| Compound | Space group | Functional | Result |
|---|---|---|---|
| C14H12Cl2O2 | P-1, no. 2 | r2SCAN+rVV10 | per-atom electron population of the occupied C(2p) states 2.7; carbon 2p band centre (filled states only, valence band top at zero) -5.42 eV; per-atom electron population of the occupied H(1s) states 0.7; hydrogen 1s band centre (filled states only, valence band top at zero) -5.95 eV; per-atom electron population of the occupied O(2p) states 4.4; oxygen 2p band centre (filled states only, valence band top at zero) -4.34 eV |
| CsRb2NpCl6 | P21/c | r2SCAN+U | per-atom electron population of the occupied Cs(5p) states 6.0; cesium 5p band centre (filled states only, valence band top at zero) -8.17 eV; per-atom electron population of the occupied Rb(4p) states 6.0; rubidium 4p band centre (filled states only, valence band top at zero) -10.77 eV; per-atom electron population of the occupied Np(6d) states 1.7; per-atom electron population of the occupied Np(5f) states 4.2 |
| Sc2Pt4GaGe | Amm2 | r2SCAN meta-GGA | per-atom electron population of the occupied Sc(3d) states 1.8; centroid of the occupied Sc 3d PDOS (EF = 0) -2.61 eV; per-atom electron population of the occupied Pt(5d) states 9.0; centroid of the occupied Pt 5d PDOS (EF = 0) -3.57 eV; per-atom electron population of the occupied Ga(4s) states 1.3; centroid of the occupied Ga 4s PDOS (EF = 0) -7.17 eV |
| Cl3In | C2/m, no. 12 | r2SCAN+rVV10 | per-atom electron population of the occupied In(5s) states 0.8; indium 5s band centre (filled states only, valence band top at zero) -5.63 eV; per-atom electron population of the occupied In(5p) states 1.4; per-atom electron population of the occupied Cl(3p) states 5.4; chlorine 3p band centre (filled states only, valence band top at zero) -1.27 eV |
| Ac2Rb3Se6Y | C2/m, no. 12 | r2SCAN+rVV10 | per-atom electron population of the occupied Se(4p) states 4.8; selenium 4p band centre (filled states only, valence band top at zero) -1.05 eV |
| MnRu5Ir6 | Cmmm | r2SCAN meta-GGA | per-atom electron population of the occupied Mn(3d) states 5.5; centroid of the occupied Mn 3d PDOS (EF = 0) -3.00 eV; per-atom electron population of the occupied Ru(4d) states 7.2; centroid of the occupied Ru 4d PDOS (EF = 0) -3.29 eV; per-atom electron population of the occupied Ir(5d) states 7.8; centroid of the occupied Ir 5d PDOS (EF = 0) -3.79 eV |
| Ca6O2Sb3 | I4/mmm, no. 139 | r2SCAN+rVV10 | per-atom electron population of the occupied Sb(5s) states 1.8; centroid of the occupied Sb 5s PDOS (EF = 0) -8.01 eV; per-atom electron population of the occupied Sb(5p) states 4.8; centroid of the occupied Sb 5p PDOS (EF = 0) -0.97 eV; per-atom electron population of the occupied O(2p) states 5.4; centroid of the occupied O 2p PDOS (EF = 0) -2.88 eV |
| BCaRh4 | P6/mmm, no. 191 | r2SCAN meta-GGA | per-atom electron population of the occupied Rh(4d) states 8.3; centroid of the occupied Rh 4d PDOS (EF = 0) -2.57 eV; per-atom electron population of the occupied B(2p) states 2.3; centroid of the occupied B 2p PDOS (EF = 0) -4.55 eV |
| La3PuS4 | C2/m | r2SCAN meta-GGA | per-atom electron population of the occupied La(5d) states 2.1; per-atom electron population of the occupied La(4f) states 0.2; centroid of the occupied La 4f PDOS (EF = 0) -2.52 eV; per-atom electron population of the occupied Pu(6d) states 2.0; per-atom electron population of the occupied Pu(5f) states 5.6; centroid of the occupied Pu 5f PDOS (EF = 0) -0.90 eV |
| YMnNiC2 | I-4m2 | r2SCAN meta-GGA | per-atom electron population of the occupied Y(4d) states 2.0; per-atom electron population of the occupied Mn(3d) states 5.8; centroid of the occupied Mn 3d PDOS (EF = 0) -2.51 eV; per-atom electron population of the occupied Ni(3d) states 8.6; centroid of the occupied Ni 3d PDOS (EF = 0) -3.35 eV; per-atom electron population of the occupied C(2p) states 3.4 |
| AuSTe2Y4 | P2/m, no. 10 | r2SCAN+rVV10 | per-atom electron population of the occupied Te(5p) states 4.6; centroid of the occupied Te 5p PDOS (EF = 0) -4.00 eV; per-atom electron population of the occupied S(3p) states 4.7; centroid of the occupied S 3p PDOS (EF = 0) -5.09 eV |
| La2YIr9 | R-3m | r2SCAN meta-GGA | per-atom electron population of the occupied Ir(5d) states 7.9; centroid of the occupied Ir 5d PDOS (EF = 0) -3.03 eV |